DFT results

Task: estimate the HSE06 + SOC result for negative charge carriers (e⁻) in Ba₄As₂S [I4̄2d].
Answer: Seebeck coefficient S at T = 300 K and doping concentration 1e+18 cm⁻³ -474 uV/K, Seebeck coefficient S at T = 300 K and doping concentration 1e+19 cm⁻³ -281 uV/K, Seebeck coefficient S at T = 300 K and doping concentration 1e+20 cm⁻³ -121 uV/K and Seebeck coefficient S at T = 300 K and doping concentration 1e+21 cm⁻³ -29 uV/K